Calculated properties

At the detailed balance with unit sticking on rev-vdW-DF2 level, Cl_ad on the Al/Ru-terminated (110) facet of RuAl (remark: this method missed its lab check on binding energies) shows a log10 of the desorption rate constant in s⁻¹ at 200 °C of -24.6, a log10 of the desorption rate constant in s⁻¹ at 300 °C of -17.8 and a log10 of the desorption rate constant in s⁻¹ at 400 °C of -13.1.
According to harmonic transition-state theory on RPBE//rev-vdW-DF2, cleavage of Si2Cl6* into SiCl2SiCl3* + Cl* on a Mo3Si(110) slab terminated by Si and pre-covered by 3.0 CO per nm² (1.35 nm² cell) (remark: any barrier to entering the layer is left out; DFT didn't follow the whole path; may be too fast, as any rise to the separated fragments isn't counted) has a common logarithm of the reaction probability per surface collision from the gas phase at 300 °C, layer blocking not included of -16.1.
According to RPBE, interstitial H in the coincidence interface of NiSi2(111), terminated by Si, with TiN(111), terminated by N (one solute atom per 0.88 nm², matched at 7:12 surface cells, rotated by 10.9°, TiN strained by -2.8% and -2.8%) (remark: the same calculation in r2SCAN missed its lab check; an idealized interface, with no sites tried inside the TiN; the conductor would break within itself first; the fracture surfaces are metastable) has a Rice-Wang ΔW_sep per solute, solute retained on the cleaved TiN surface (< 0 embrittling) of -1.27 eV.
According to rev-vdW-DF2, subsurface interstitial N under the Sc-terminated ScSi(010) surface (axes c < a < b, the most weakly bound atom of an adsorbed layer of 5.2 N atoms/nm² (3 per cell), with the others left on the surface, most stable site 2.15 to 4.3 Å deep) has a N vib. freq. (fixed host, min. of 3 modes) of 354 cm-1, a vibrational wavenumber of N in the frozen host (intermediate mode of three) of 467 cm-1 and a vibrational wavenumber of N in the frozen host (highest of its three modes) of 523 cm-1.
At the DFT (PBEsol) level, an isolated Ti adatom on Au(111) under 3% biaxial compressive strain (remark: the same calculation in r2SCAN+rVV10 missed its lab check on metal adatoms; the adatom is metastable, as it's lower once it enters or rearranges the surface) shows an energy change on adsorbing an isolated atom on the surface (negative if bound) of -4.249 eV.
According to DD-r2SCAN, O-site Cl in m-ZrO2 (on the O site with 3 Zr neighbours at a mean 2.09 Å, net spin 1 μB at charge 0 and 0 μB at charge -1) (remark: a lower electronic state was found; such values missed their lab check) has a relaxation energy in charge state 0, from the equilibrium geometry of charge state -1 of 0.65 eV, a Huang–Rhys factor S for relaxation in charge state 0 from the geometry of charge state -1 of 13, an effective vibrational quantum ħΩ at charge 0 along the generalized coordinate Q between charge states 0 and -1 of 40 meV, a relaxation energy in charge state -1, from the equilibrium geometry of charge state 0 of 0.50 eV, a Huang–Rhys factor S for relaxation in charge state -1 from the geometry of charge state 0 of 9.5 and an effective vibrational quantum ħΩ at charge -1 along the generalized coordinate Q between charge states 0 and -1 of 37 meV.
At the r2SCAN ΔSCF level, Ge on Y's site next to Ge on Y's site in cubic Y2O3 (Ia-3) (charge +2, on the Y site with 6 O at 2.25 to 2.33 Å, atom: O with 1 Ge at 1.79 Å and 2 Y at 2.40 to 2.42 Å, 1.8 Å from the defect) (remark: such values missed their lab check) shows an O 1s core-level binding energy shift from the defect-free crystal of 1.13 eV, an initial-state O 1s binding-energy shift with respect to the pristine crystal of 1.11 eV and a final-state relaxation contribution to the O 1s BE shift from the perfect-lattice value of 0.02 eV.
According to RPBE//r2SCAN+rVV10, the ligand transfer Cl* + Htfac → tfac* + HCl (tfac = trifluoroacetylacetonate), which hands tfac to a top Cu atom (originally bonded to 3 Cl) on CuCl(110) slab (1.60 nm² cell) (remark: not checked against measurements; includes a rearrangement after desorption; the whole slab distorted, so it may not be the real surface) has a desorption energy (E_des) of the gas-phase product of -0.37 eV.